Simulation summary

* CdMn2UO6 (R3), temperature: 300: HSE proportion of heat-carrying phonon scattering due to 4-phonon interactions at room temperature (Peierls-Boltzmann equation, HSE06 hybrid functional) 17.4 %, MFP below which phonons contribute 50% of κ_lat at room temperature (HSE06, BTE) 15.2 nm